First-principles data

clean Ru(0001), reaction RuCp2 → C10H9Ru* + H* (by C-H scission; RuCp2 = bis(cyclopentadienyl)ruthenium) at a full inhibitor layer of ethanol (bound by EtOH → C2H5O* + ½ H2; 5.7 per nm²), less one molecule per cell,, 1.57 nm² supercell, gas pressure 10 Pa; transition-state theory on rev-vdW-DF2//r2SCAN+rVV10 (remark: not checked against measurements; from a constrained structure, not a true saddle; the inhibitors move aside, over an unknown barrier; the top may be a constrained point on the way into the layer; with estimated vibrations); activation energy for reaction out of the adsorbed state from the Arrhenius equation at 250 °C 0.42 eV; log10 of the rate constant from the adsorbed state in s⁻¹ at 250 °C 8.0; log10 of the backward rate constant (s⁻¹) at 250 °C 11.7; base-10 logarithm of the reactive sticking coefficient, 250 °C -4.1
layer of Ni adatoms on the Ni/Si-terminated (111) surface of NiSi, in-plane cell area 1.16 nm²; rev-vdW-DF2 (remark: the surface itself rearranges; at best metastable in rev-vdW-DF2; lies above a mixture of thinner and denser layers in rev-vdW-DF2; may be far too high, as forms that rebuild the surface were set aside); φ (coverage 15.5 nm⁻²) 5.03 eV; Bader net charge per adsorbed species (mean) at 15.5/nm² -0.28 e